DFT results

We ran DFT (PBEsol) on the Ag-Cu-In compound Ag₂CuIn₂ (C2/m) and found that its average In-site bond length (12 nearest neighbors) is 3.028 Å.